DFT results

Crystal & Symmetry & System & Method & Remark & Result \\
\hline
BaAgO2 & #123 & calcium at the barium position, 25% Ca substitution & v2-sregTM & - & density of electronic states g(E) within roughly 0.4 eV on either side of the Fermi level 0.178 states/eV per atom \\
SrInGeH & #156 & neutral vacant strontium site, 36-site supercell & PBEsol & doubtful & total spin magnetic moment of the cell 0.482 Bohr magnetons; maximum spin magnetic moment on a single atom 0.028 Bohr magnetons \\
TiSi3O8 & #47 & neutral vacant silicon site (site 1 of 3), 36-site supercell, all Δμ = 0 relative to the elemental phases & TPSS & doubtful: it includes the strain energy of another functional's geometry & defect formation energy 13.95 eV \\
CdHg4Zn3Te8 & Cmm2 & neutral Zn-on-Hg antisite (site 1 of 3), 32-atom cell, from the pure elements & TM & doubtful: it includes the strain energy of another functional's geometry & defect formation energy -0.43 eV \\
Cu8GaAl2 & #2 & (100)-oriented surface, slab thickness = 3.5 Å & r2SCAN & - & work function φ 4.34 eV \\
NbVI6 & P-31m & neutral Cu interstitial, 24-atom cell & HSE06+D3(BJ) & doubtful: the run may have ended in a false, metastable or unconverged electronic or spin state & calculated largest energy gap near the Fermi level 0.553 eV; calculated energy of the lowest unoccupied state relative to the highest occupied state 0.098 eV; total spin magnetic moment of the cell 7 Bohr magnetons \\
V2Co2Au & #127 & - & r2SCAN & - & calculated E_g 0.00 eV \\
2H-TaS2 & - & bismuth at the tantalum position, 5.56% Bi substitution & mBEEF & doubtful: the cells may differ in a second way, such as a distortion that only some of them made, so their differences needn't come from the stated change & density of electronic states g(E) within roughly 0.4 eV on either side of the Fermi level 0.501 states/eV per atom \\
La3MnGa3Ge2 & P-62m & - & PBEsol & not the ground state & cell length a 7.189 angstrom; c lattice constant 4.330 angstrom; mass density 7.078 g cm⁻³; mean distance to the closest neighbouring atom 2.813 angstrom; shortest nearest-neighbor distance 2.710 angstrom \\
Hf2Ni2AlAs & I-42d & - & DSH & - & calculated E_g 0.27 eV \\
V3Ir & Fm-3m & (110) surface, 8.4 Å film & r2SCAN & - & work function φ 4.82 eV \\
MgCd5Te6 & #8 & (010)-oriented surface, slab thickness = 6.9 Å & vdW-DF2 & - & valence band maximum below the vacuum level 5.66 eV \\
ZrInSb2 & Amm2 & (010) surface, 4.0 Å film & r2SCAN & - & mean distance to the closest neighbouring atom 2.887 angstrom; vertical distance between the film's topmost and bottommost nuclei 3.442 angstrom; shortest nearest-neighbor distance 2.852 angstrom \\
Zr2NiCu & #11 & (001)-oriented surface, slab thickness = 5.9 Å & r2SCAN & - & density of electronic states g(E) within roughly 0.2 eV on either side of the Fermi level 1.010 states/eV per atom \\
NbRu2Al & Fm-3m & - & AM05 & - & density of electronic states g(E) within roughly 0.4 eV on either side of the Fermi level 0.127 states/eV per atom \\
LaSnSbO6 & #162 & - & r2SCAN & - & orientationally averaged effective hole mass (harmonic average) 2.327 m₀ \\